Computed values

According to LDA, ordered CsMgBrCl0.5I1.5 [Pm] (remark: doubtful: it includes the strain energy of another functional's geometry) has an energy of mixing from Cs2Mg2Br3I3 and Cs2Mg2Cl3I3 in the Pm structure of 2.244 meV/atom.